Li2Mg3PaSe6 [C2/m]
functional: r2SCAN meta-GGA
mean electron effective mass: 5.60 electron masses

Ca3PBr3 [P2_1/m]
functional: r²SCAN+rVV10
mean electron effective mass: 0.55 electron masses

CoRbAsCl6 [C2]
functional: r²SCAN+U+rVV10
mean electron effective mass: 47.00 electron masses

Ta2NiS5 [Cmcm]
functional: HSE06 with spin–orbit coupling
mean electron effective mass: 0.86 electron masses